First-principles data

We ran HSE06 hybrid DFT on substitutional K on the Ga site in β-gallium oxide (charge +2, spin 2, on the Ga site with 4 O at a mean 1.84 Å, about C1 symmetry, nucleus: O with 2 Ga at 1.87 to 1.96 Å and 1 K at 2.36 Å, 3.69 Å from the atom with the most spin) (remark: a lower, rearranged state exists; the ground state is unsure) and found that its Fermi contact hyperfine coupling a_iso of ¹⁷O is -15.0 MHz, its axial component of the ¹⁷O hyperfine tensor, (A∥ − A_iso)/2 is -30.9 MHz, its ¹⁷O NQCC is -13.0 MHz, its asymmetry of the EFG tensor is 0.72, its local spin population from Voronoi analysis is 0.814 electrons and its s-projected spin magnetization within the atom's PAW sphere is 0.013 electrons.

When substitutional Al on the Si site adjacent to the Na interstitial in alpha-quartz silica (space group P3₂21) (charge +1, spin 1/2, about C1 symmetry, nucleus: O with 1 Si at 1.61 Å and 1 Al at 1.72 Å, 2.52 Å from the atom with the most spin) is calculated with DD-PBE0 on HSE06 geometries (remark: HSE06, which gave the structure, may spread the hole too far), the Fermi contact hyperfine coupling a_iso of ¹⁷O is -22.9 MHz, the axial component of the ¹⁷O hyperfine tensor, (A∥ − A_iso)/2 is -30.1 MHz, the ¹⁷O NQCC is 3.99 MHz and the local spin population from Voronoi analysis is 0.170 electrons.

When substitutional Rh on the Hf site in baddeleyite-type hafnium oxide (charge 0, spin 1/2, about C1 symmetry, nucleus: O with 3 Hf at 2.15 to 2.30 Å and 1 Rh at 2.17 Å, 2.17 Å from the atom with the most spin) is calculated with PBEsol on HSE06 geometries, the Fermi contact hyperfine coupling a_iso of ¹⁷O is -5.70 MHz, the axial component of the ¹⁷O hyperfine tensor, (A∥ − A_iso)/2 is -2.20 MHz, the ¹⁷O NQCC is -3.64 MHz and the local spin population from Voronoi analysis is 0.011 electrons.

When Bi on La's site in hexagonal La2O3 (space group P-3m1) (charge +1, spin 1/2, about C3v symmetry, nucleus: O with 1 Bi at 2.14 Å and 3 La at 2.48 to 2.61 Å, with the most spin, mean of 3 alike) is calculated with DD-PBE0 on HSE06 geometries (remark: this charge is never the stable one), the Fermi contact hyperfine coupling a_iso of ¹⁷O is -31.4 MHz, the axial component of the ¹⁷O hyperfine tensor, (A∥ − A_iso)/2 is -31.3 MHz, the ¹⁷O NQCC is -6.15 MHz and the local spin population from Voronoi analysis is 0.191 electrons.

We ran r²SCAN on HSE06 geometries on Al on Hf's site next to Ti on Hf's site in HfZrO4 (space group Pc) (polar orthorhombic phase, Hf and Zr in alternate (001) planes, charge 0, spin 1/2, about C1 symmetry, nucleus: O with 1 Ti at 1.84 Å, 1 Zr at 2.26 Å and 1 Hf at 2.37 Å, 2.77 Å from the atom with the most spin) (remark: a lower, rearranged state exists; in a test radical the isotropic part was over 25% off the all-electron value) and found that its Fermi contact hyperfine coupling a_iso of ¹⁷O is -9.06 MHz and its axial component of the ¹⁷O hyperfine tensor, (A∥ − A_iso)/2 is -6.73 MHz.

We ran PBEsol on HSE06 geometries on substitutional Cl on the O site adjacent to a vacant O site in monoclinic zirconia (charge 0, spin 1/2, on the O site with 3 Zr at a mean 2.09 Å and the O site with 3 Zr at a mean 2.09 Å, about C1 symmetry, nucleus: O with 4 Zr at 2.11 to 2.29 Å, 2.11 Å from the atom with the most spin) and found that its Fermi contact hyperfine coupling a_iso of ¹⁷O is 1.71 MHz, its axial component of the ¹⁷O hyperfine tensor, (A∥ − A_iso)/2 is -6.07 MHz, its ¹⁷O NQCC is -0.33 MHz and its local spin population from Voronoi analysis is 0.069 electrons.

When substitutional Tc on the Al site in sapphire (alumina) (charge +3, spin 1/2, about C1 symmetry, nucleus: O with 3 Al at 1.91 to 2.12 Å and 1 Tc at 1.95 Å, 1.95 Å from the atom with the most spin) is calculated with PBEsol on HSE06 geometries, the Fermi contact hyperfine coupling a_iso of ¹⁷O is 1.31 MHz, the axial component of the ¹⁷O hyperfine tensor, (A∥ − A_iso)/2 is -5.00 MHz, the ¹⁷O NQCC is -2.45 MHz and the local spin population from Voronoi analysis is 0.028 electrons.

When substitutional Na on the Mg site adjacent to a vacant Mg site in rock salt magnesium oxide (charge +1, spin 2, about C2v symmetry, nucleus: O with 6 Mg at 2.07 to 2.14 Å, 2.81 Å from the atom with the most spin, mean of 2 alike) is calculated with PBEsol on HSE06 geometries, the Fermi contact hyperfine coupling a_iso of ¹⁷O is -0.86 MHz, the axial component of the ¹⁷O hyperfine tensor, (A∥ − A_iso)/2 is -2.93 MHz, the ¹⁷O NQCC is -1.08 MHz and the local spin population from Voronoi analysis is 0.076 electrons.

When substitutional Ir on the Ti site in rutile titanium dioxide (space group P4₂/mnm) (charge +2, spin 3/2, about D2h symmetry, nucleus: O with 3 Ti at 1.93 to 2.00 Å, 3.5 Å from the atom with the most spin, mean of 4 alike) is calculated with DD-PBE0 on HSE06 geometries, the Fermi contact hyperfine coupling a_iso of ¹⁷O is -0.26 MHz, the axial component of the ¹⁷O hyperfine tensor, (A∥ − A_iso)/2 is -0.62 MHz and the local spin population from Voronoi analysis is 0.009 electrons.

We ran DD-PBE0 on HSE06 geometries on substitutional Ir on the Ge site in rutile germanium dioxide (charge 0, spin 1/2, about D2h symmetry, nucleus: O with 2 Ge at 1.88 Å and 1 Ir at 1.94 Å, 1.94 Å from the atom with the most spin, mean of 2 alike) and found that its Fermi contact hyperfine coupling a_iso of ¹⁷O is -6.59 MHz, its axial component of the ¹⁷O hyperfine tensor, (A∥ − A_iso)/2 is -14.8 MHz, its ¹⁷O NQCC is 6.86 MHz and its local spin population from Voronoi analysis is 0.086 electrons.